Measurements on CdS (greenockite, P63mc) find a thermal conductivity of 14 W/(m K) (in the basal plane). Measurements on CdS (phase not stated) find a thermal conductivity of 0.2 W/(cm K) (along c, 300 K, lattice part). At the r2SCAN+rVV10 level, CdS [R3m] (at 300 K) shows a κ_ph ∥ a of 8.9 W/(m K), a lattice thermal conductivity κ_l in the b direction of 8.9 W/(m K) and a lattice part of the thermal conductivity along c of 9.0 W/(m K).
According to DFT (r2SCAN), SnSiO3 [P2/c] (at 600 K) has a κ_ph ∥ a of 0.86 W/(m K), a lattice thermal conductivity κ_l in the b direction of 0.97 W/(m K) and a lattice part of the thermal conductivity along c of 0.94 W/(m K).
According to DFT (r2SCAN), Mg2TiO4 [P4122] has a constant-volume specific heat (Cv, 298 K) of 0.790 J/(g K).
According to DFT (r2SCAN), K₂PbP₄O₁₂ [I4̄] (remark: signs depend on the cell's orientation) has a piezoelectric modulus e14 of 0.12 C m⁻², a piezoelectric modulus e15 of 0.21 C m⁻², a piezoelectric modulus e31 of 0.25 C m⁻² and a piezoelectric modulus e36 of 0.52 C m⁻².
At the r2SCAN+SOC level, Cu₂MgSiTe₄ [I4̄2m] (remark: The undoped crystal's own electrons and holes change the coefficient by 10 μV/K or more up to 10¹⁸ per cm³ at 900 K, and the second set's often at heavier doping and lower temperature too. Those values hang on the gap, and on giving electrons and holes the same relaxation time. r2SCAN usually makes a gap too narrow. HSE06 gives these bands a gap of 1.37 eV) shows a S_a (undoped, 600 K) of -126 uV/K, a S_a (undoped, 900 K) of -47 uV/K, a Seebeck coefficient S_c of the undoped material at 600 K of 196 uV/K and a Seebeck coefficient S_c of the undoped material at 900 K of 223 uV/K.
At the DFT (r2SCAN) level, Al₄SnS₇ [Pc] shows a square root of the a-axis mean-square displacement of Al at 298 K of 0.101 Å, an RMS atomic displacement (Al, b axis, 298 K) of 0.105 Å, an rms thermal displacement of Al atoms parallel to c at 298 K of 0.105 Å, a square root of the a-axis mean-square displacement of Sn at 298 K of 0.129 Å, an RMS atomic displacement (Sn, b axis, 298 K) of 0.118 Å and an rms thermal displacement of Sn atoms parallel to c at 298 K of 0.167 Å.
At the DFT (r2SCAN) level, Ag₂HgSiS₄ [I4̄2m] shows a strongest IR peak position of 469 cm⁻¹, a maximum IR mode intensity of 1618 km/mol, a ΣI_IR of 2831 km/mol and a maximum polar LO phonon wavenumber of 523 cm⁻¹.
According to r2SCAN+SOC, electrons in the conduction band of Ga₂AlN₃ [Imm2] has a S at carrier concentration 1e+18 cm⁻³ and T = 600 K of -396 uV/K, a S at carrier concentration 1e+19 cm⁻³ and T = 600 K of -206 uV/K and a S at carrier concentration 1e+20 cm⁻³ and T = 600 K of -68 uV/K.